Calculated properties

r2SCAN run on AlGa₆N₈Sc [No. 111] finished: calculated energy gap = 2.87 eV
DD-r²SCANH run on ordered ZnS₀.₅Te₀.₅ [No. 160], +3.6% [0001]/[1-100] shear strain finished: calculated energy gap = 1.55 eV; vs experimental value: unstrained ZnS0.5Te0.5 (alloy): band gap = 2.36 eV
HSE06 run on ordered Zn₀.₂₅Cd₀.₇₅As₂ [No. 164] finished: calculated energy gap = 0.00 eV
BEEF-vdW run on CaGeSe₄Tl₂ [No. 121], lattice parameters set to CaTl₂SiSe₄ values finished: calculated energy gap = 0.99 eV
optB86b-vdW run on CNVW₃ [No. 44], (010) in-plane biaxial strain of +1.5% finished: calculated energy gap = 0.00 eV
r²SCANh run on Ca₂FP [No. 59], (001) biaxial strain, ε∥ = +3%, ε⊥ = 0 finished: calculated energy gap = 2.16 eV
PBEsol run on CoGaS [Pmn21], on the lattice of IrGaS finished: calculated energy gap = 0.00 eV
HISS run on K₂SSe₃Y₂ [No. 8] finished: calculated energy gap = 3.38 eV
optPBE-vdW run on Cd₃Se₄Sn [No. 121] finished: calculated energy gap = 0.94 eV
DSH run on Mg2VI6 [P-31m] finished: calculated energy gap = 5.43 eV
HSE06 run on CZTS [No. 121], ε = +2.25% along [100], all other strain components zero finished: calculated energy gap = 1.17 eV
HSE06 run on B₂GaN₂Sb [No. 156] finished: calculated energy gap = 0.00 eV